Computed values

- CaMgPd2Ga2 (space group P-3m1, trigonal): PET-OMAD-S (machine-learned potential) K0 66 GPa
- ordered Cd0.4Hg0.4Zn0.2Se (space group R3m, rhombohedral), -1.2% (10-10) biaxial strain: PBEsol mean atomic volume 26.9 Å^3/atom